Simulation summary

RPBE predicts that S on the Si site at the Σ11 (113)[1-10] symmetric tilt grain boundary of fluorite-structured CoSi2 (1.07 solute atoms per nm²) (remark: not checked against measurements) has a segregation energy from the same sort of site in bulk CoSi2 (negative if bound) (most stable site) of -0.36 eV.